Calculated properties

compound & space group & functional & mean electron effective mass [electron masses] \\
\hline
orthorhombic FeHfF$_{6}$ & No. 71 & r²SCAN+U & 9.20 \\
K4In2Si8O21 & P21/c & r²SCAN & 0.54 \\
monoclinic Cu$_{3}$Mg$_{3}$(AsO$_{4}$)$_{4}$ & No. 14 & r²SCAN & 7.40 \\
triclinic C$_{14}$H$_{11}$ClN$_{4}$O$_{2}$S & No. 2 & r²SCAN+rVV10 & 9.10 \\
monoclinic Ag$_{2}$CdSiTe$_{3}$Se & No. 8 & r²SCAN+rVV10 & 0.12 \\
tetragonal Fr$_{2}$MnF$_{4}$ & No. 139 & r²SCAN+U & 0.38 \\
tetragonal Cu$_{6}$ZnFe$_{2}$Sn$_{3}$S$_{12}$ & No. 82 & r²SCAN & 0.36 \\
LaHTe & P-6m2 & r²SCAN & 0.36 \\
SrGeS2 & Pm & r²SCAN & 0.46 \\
RaGa(BO3)F2 & P63/m & r²SCAN & 0.45 \\
trigonal Y$_{2}$Sc$_{4}$Se$_{9}$ & No. 165 & r²SCAN+rVV10 & 2.10 \\
triclinic Rb$_{2}$In$_{2}$B$_{2}$P$_{4}$O$_{16}$(OH)$_{2}$ & No. 2 & r²SCAN & 0.62 \\
tetragonal Tl$_{2}$OsCl$_{6}$ & No. 139 & r²SCAN+rVV10 & 5.70 \\
monoclinic CsIn$_{5}$S$_{8}$ & No. 12 & r²SCAN & 0.22 \\
stannite-type Cu$_{2}$ZnGeSe$_{4}$ & - & HSE06 with spin–orbit coupling & 0.11 \\
orthorhombic Cs$_{3}$TlTe$_{4}$ & No. 71 & r²SCAN+rVV10 & 0.36 \\
orthorhombic Rb$_{2}$AuSbS$_{4}$ & No. 57 & r²SCAN+rVV10 & 0.61 \\
K3DySc2Te6 & C2/m & r²SCAN+rVV10 & 0.65 \\
monoclinic CsAgMnCl$_{4}$ & No. 11 & r²SCAN+U+rVV10 & 0.48 \\
monoclinic Ni$_{3}$GeS$_{4}$ & No. 5 & r²SCAN & 2.50 \\
AgHg2GaF8 & C2/m & r²SCAN & 0.52 \\
monoclinic Ba$_{2}$Mg$_{2}$As$_{2}$O & No. 12 & r²SCAN & 0.39 \\
rhombohedral Ag$_{2}$MgMn$_{2}$O$_{6}$ & No. 148 & r²SCAN+U & 1.80 \\
monoclinic BaSmCl$_{5}$ & No. 15 & r²SCAN+rVV10 & 1.60 \\